Calculated properties

With CCSD(T)//ωB97X-D3(BJ), we obtain for the protolytic elimination of HCl from SiCl(OH)₃ + H₂O to form Si(OH)₄ in the gas phase (remark: the same calculation in ωB97M-V missed its lab check on activation energies; part of the path wasn't followed, so the barrier may be higher) a 298 K activation enthalpy for the singlet channel measured from the separated-reactant asymptote of 53.2 kJ mol⁻¹.

Calculations on the gas-phase abstraction TaH3Cp2 + CH3 → TaH2Cp2 + CH4 with ωB97M-V//ωB97X-D3(BJ) (remark: this method missed its lab check on activation energies; strong spin-orbit coupling is left out) yield an enthalpy of the doublet transition state relative to the separated reactants at 298 K of 6.5 kJ mol⁻¹.

Calculations on the gas-phase protolysis Mo(CH3O)Cl3 + CH3OH → Mo(CH3O)2Cl2 + HCl with PBE0-D3(BJ)//ωB97X-D3(BJ) (remark: the same calculation in ωB97M-V missed its lab check on activation energies; the saddle lies below the separated products) yield an enthalpy of activation at 298 K (triplet pathway, from separated reactants) of -18.2 kJ mol⁻¹.

Calculations on the metathesis reaction Sn(CH₃)₄ + Si₂H₆ → SnH(CH₃)₃ + CH₃SiH₂SiH₃ in the gas phase with r2SCAN-D4//ωB97X-D3(BJ) (remark: not checked against measurements) yield a 298 K activation enthalpy for the singlet channel measured from the separated-reactant asymptote of 228.9 kJ mol⁻¹.

Calculations on the gas-phase oxidative addition of Si₂H₆ to the Rh amidinate Rh(Me-amd)(CO)₂ to give Rh(Me-amd)(SiH₃)₂(CO)₂ (Me-amd: N,N'-dimethylacetamidinate) with PW6B95-D3(BJ)//ωB97X-D3(BJ) (remark: the same calculation in ωB97M-V missed its lab check on activation energies) yield a 298 K activation enthalpy for the singlet channel measured from the separated-reactant asymptote of 38.4 kJ mol⁻¹.

With PBE0-D3(BJ)//ωB97X-D3(BJ), we obtain for the metathesis reaction SnCl₂ + SiH(CH₃)₃ → SnHCl + SiCl(CH₃)₃ in the gas phase (remark: not checked against measurements) a 298 K activation enthalpy for the singlet channel measured from the separated-reactant asymptote of 49.9 kJ mol⁻¹.

Calculations on the gas-phase protolysis Rh(EtCp)(chd) + HBr → Rh(chd)Br + EtCpH (EtCpH: 1-ethylcyclopentadiene, chd: 1,3-cyclohexadiene) with ωB97M-V//ωB97X-D3(BJ) (remark: this method missed its lab check on activation energies; the saddle lies below the separated products) yield a 298 K activation enthalpy for the singlet channel measured from the separated-reactant asymptote of 62.4 kJ mol⁻¹.

Calculations on the metathesis reaction TaHI₄ + SiH₄ → TaH₂I₃ + SiH₃I in the gas phase with PBE0-D3(BJ)//ωB97X-D3(BJ) (remark: not checked against measurements) yield a 298 K activation enthalpy for the singlet channel measured from the separated-reactant asymptote of 68.7 kJ mol⁻¹.

Calculations on the protolytic elimination of HF from ReF₆ + HCOOH to form Re(HCOO)F₅ in the gas phase with PW6B95-D3(BJ)//ωB97X-D3(BJ) (remark: the same calculation in ωB97M-V missed its lab check on activation energies; strong spin-orbit coupling is left out) yield an enthalpy of the doublet transition state relative to the separated reactants at 298 K of 39.9 kJ mol⁻¹.

Calculations on the protolytic elimination of HCl from ReCl₅ + CH₃OH to form Re(CH₃O)Cl₄ in the gas phase with CCSD(T)//ωB97X-D3(BJ) (remark: the same calculation in ωB97M-V missed its lab check on activation energies; strong spin-orbit coupling is left out; its basis overbinds saddles with such heavy atoms, so the barrier is probably too low) yield an enthalpy of activation at 298 K (triplet pathway, from separated reactants) of -5.0 kJ mol⁻¹.

With PBE0-D3(BJ)//ωB97X-D3(BJ), we obtain for the gas-phase oxidative addition Pt(CH3)2(cod) + HF → PtH(CH3)2(cod)F (cod: 1,5-cyclooctadiene) (remark: the same calculation in ωB97M-V missed its lab check on activation energies; a far lower saddle may exist) a 298 K activation enthalpy for the singlet channel measured from the separated-reactant asymptote of 178.4 kJ mol⁻¹.

With PBE0-D3(BJ)//ωB97X-D3(BJ), we obtain for the gas-phase protolysis Rh(C2H4)2Cp + CH₃SH → Rh(C₂H₄)₂(CH₃S) + CpH (remark: the same calculation in ωB97M-V missed its lab check on activation energies; the saddle lies below the separated products; part of the path wasn't followed, so the barrier may be higher) a 298 K activation enthalpy for the singlet channel measured from the separated-reactant asymptote of 83.0 kJ mol⁻¹.

Calculations on the gas-phase Ir(C₂H₄)(acac) + CH₃OH oxidative addition yielding IrH(C₂H₄)(CH₃O)(acac) (acac: acetylacetonate) with ωB97M-V//ωB97X-D3(BJ) (remark: this method missed its lab check on activation energies) yield a 298 K activation enthalpy for the singlet channel measured from the separated-reactant asymptote of -48.2 kJ mol⁻¹.

With ωB97M-V//ωB97X-D3(BJ), we obtain for the gas-phase protolysis HfCl4 + CH3CH(CH3)OH → Hf(CH3CH(CH3)O)Cl3 + HCl (remark: this method missed its lab check on activation energies) a 298 K activation enthalpy for the singlet channel measured from the separated-reactant asymptote of -9.9 kJ mol⁻¹.

With r2SCAN-D4//ωB97X-D3(BJ), we obtain for the gas-phase oxidative addition WCp2 + GeH4 → WH(GeH3)Cp2 (remark: the same calculation in ωB97M-V missed its lab check on activation energies; spin-contaminated; strong spin-orbit coupling is left out) a 298 K activation enthalpy for the singlet channel measured from the separated-reactant asymptote of 22.4 kJ mol⁻¹.

Calculations on the gas-phase oxidative addition Ir(CH2CHCH2)(CO)3 + HI → IrH(CH2CHCH2)I(CO)3 with PW6B95-D3(BJ)//ωB97X-D3(BJ) (remark: the same calculation in ωB97M-V missed its lab check on activation energies; part of the path wasn't followed, so the barrier may be higher) yield a 298 K activation enthalpy for the singlet channel measured from the separated-reactant asymptote of 36.2 kJ mol⁻¹.